First-principles data

* Sr$_2$MnRh$_4$Ge$_3$ (space group P$\bar{4}$m2): DFT-r2SCAN intraband plasma frequency 2.65 eV, root-mean-square Fermi velocity 3.74 ×10⁵ m/s, λ × ρ$_0$ 28.3 ×10⁻¹⁶ Ω m², minimum plasma energy ħω_p 2.55 eV, largest principal value of ω$_p$ 2.69 eV, resistivity × MFP along the best axis 27.7 ×10⁻¹⁶ Ω m²
* MoZn (space group P2$_1$/m): DFT-r2SCAN intraband plasma frequency 4.31 eV, root-mean-square Fermi velocity 5.06 ×10⁵ m/s, λ × ρ$_0$ 14.5 ×10⁻¹⁶ Ω m², minimum plasma energy ħω_p 3.62 eV, largest principal value of ω$_p$ 4.65 eV, resistivity × MFP along the best axis 12.1 ×10⁻¹⁶ Ω m²